First-principles data

aqueous [Ce(C2H3O2)3(H2O)4], distorted tricapped trigonal prismatic, doublet, ligand bound by 5 carboxyl O; ligand, in any protonation state: acetate by ωB97M-V/SMD//B3LYP-D4 with no outer waters -> lowest Wiberg bond order from Ce to the ligand's carboxyl O 0.27, highest Wiberg bond order from Ce to the ligand's carboxyl O 0.43, lowest Wiberg bond order from Ce to water 0.25, highest Wiberg bond order from Ce to water 0.30